Simulation summary

YNiSb [F-43m], +1.5% uniaxial strain along [001] by DFT (PBEsol) (remark: without LO-TO splitting) -> highest zone-center phonon frequency 202 cm-1
HfZr3N4 [P-6m2] by PET-OMAD-S (machine-learned potential) (remark: without LO-TO splitting) -> highest zone-center phonon frequency 634 cm-1
rocksalt yttrium monosulfide by DFT (r2SCAN) (remark: without LO-TO splitting) -> highest zone-center phonon frequency 291 cm-1
Cu1 In2 Rh1 [P4/mmm] by DFT (PBEsol) (remark: without LO-TO splitting) -> highest zone-center phonon frequency 178 cm-1
C1 N2 Ti2 V1 [I4mm] by DFT (PBEsol) (remark: without LO-TO splitting) -> highest zone-center phonon frequency 668 cm-1
LaLuO3 [P-6m2] by DFT (PBEsol) (remark: without LO-TO splitting) -> highest zone-center phonon frequency 625 cm-1
MgCdZnTe3 [P3m1] by PET-OMAD-S (machine-learned potential) (remark: without LO-TO splitting) -> highest zone-center phonon frequency 262 cm-1
Heusler NbNi₂Al by DFT (PBEsol) (remark: without LO-TO splitting) -> highest zone-center phonon frequency 305 cm-1